W (Im-3m), suspended (110)-oriented film, 1.12 nm in thickness,, 5 atomic layers thick, top surface covered by an ordered nitrogen overlayer at 7 atoms nm⁻² | PBEsol on rescaled r²SCAN geometries | DOS at EF per conductor atom: 0.604 states/(eV atom)
amorphous InGaO_x (In/Ga = 1/2), O atom (bonded to 1 In and 2 Ga; 2.25 Å from the defect) at interstitial H (charge +1; as a hydroxyl; nearest metals Ga at 2.4 Å, Ga at 2.5 Å, In at 3.0 Å, Ga at 3.2 Å and Ga at 3.3 Å) | HSE06 on r²SCAN geometries (remark: such values missed their lab check; a learned potential made the glass; includes a lasting rearrangement of the glass) | C_Q(¹⁷O): 6.34 MHz
reaction Al(N(CH3)2)2(Cp)* → Al(N(CH3)2)2* + (Cp)* on Al-terminated Ni2Al3(10-11) | harmonic transition-state theory on r²SCAN+rVV10//rev-vdW-DF2 (remark: the same calculation in rev-vdW-DF2 missed its lab check on barriers) | log10 of the reverse rate coefficient in s⁻¹ per surface site at 300 °C, for unit coverages of the reacting species: 5.3 | log10 of the reaction probability per incident gas molecule at 300 °C: 0.0
amorphous In-Ga-Zn oxide (In:Ga:Zn = 5:1:6), O atom (bonded to 1 In and 3 Zn; 2.69 Å from the defect) at interstitial H (charge -1; as H on metal; nearest metals In at 1.9 Å, In at 2.1 Å, Zn at 2.7 Å, Zn at 2.9 Å and In at 3.1 Å) | r2SCAN (remark: not checked against measurements; a learned potential made the glass; usually not the lowest form at this charge; without the cell's charged background, about 0.2 eV higher per unit of positive charge; with the core hole its sign may differ) | initial-state O 1s binding energy relative to the average for oxygen in the defect-free film: 0.08 eV | initial-state chemical shift of the O 1s XPS binding energy from the same atom's defect-free value: -0.14 eV
cubic Sc2O3 (Ia-3), interstitial Zr, in the lowest form on its migration path | r2SCAN (remark: not checked against measurements) | lowest principal elastic dipole moment at charge +4 and EF = Ev (positive sign: defect expands the lattice): 17.3 eV | P2 (principal elastic dipole components ordered P1 ≤ P2 ≤ P3, positive = expansive), q = +4, EF = E_VBM: 18.5 eV | largest eigenvalue of the defect force-dipole tensor at charge +4, with the Fermi level at the valence band edge (positive when the defect expands the lattice): 21.5 eV
diamond cubic Si (Fd-3m), Se on Si's site next to interstitial Ni, net spin 0 μB at charge +2 and 1 μB at charge +1 | HISS (remark: this method missed its lab check) | (+/2+) defect level above the top of the valence band: 0.74 eV | (+/2+) defect level below the bottom of the conduction band: 0.68 eV
B4 ZnO, Ag(Zn)–Si(Zn) complex, charge +2, spin 1/2, about C1 symmetry, nucleus: Zn with 4 O at 1.94 to 2.13 Å, 3.39 Å from the atom with the most spin | HSE06 (remark: the isotropic part lacks core polarization) | smallest-magnitude principal value of the ⁶⁷Zn hyperfine tensor: -6.29 MHz | ⁶⁷Zn HFC tensor eigenvalue of intermediate magnitude: -7.51 MHz | ⁶⁷Zn HFC tensor eigenvalue of greatest magnitude: -9.61 MHz
4H-SiC (P63mc), B on Si's site next to Mg on Si's site, on the quasi-cubic site of Si and the quasi-cubic site of Si, net spin 1 μB at charge -2 and 0 μB at charge -3, in a metastable form at charge -3 | DD-r²SCAN (remark: the pair isn't bound at some charges; such barriers missed their lab check, and real ones can be far lower) | Eb,n (classical, CC diagram, q = -2 before capture): 0.30 eV | nonradiative electron capture barrier in the Marcus approximation, charge state -2 before capture: 0.33 eV | hole capture barrier from Marcus theory (initial charge state -3): 1.96 eV